ScPtZn3 in Pm-3m, #221
functional: r2SCAN meta-GGA
DOS at EF: 0.49 per eV per atom

ZrRhIrSn in F-43m, #216
functional: r2SCAN meta-GGA
DOS at EF: 0.32 per eV per atom

Y3RuRh2 in P4/mmm, #123
functional: r2SCAN meta-GGA
DOS at EF: 0.38 per eV per atom

Mn2Ni9Ga in P4/mmm, #123
functional: r2SCAN meta-GGA
DOS at EF: 0.52 per eV per atom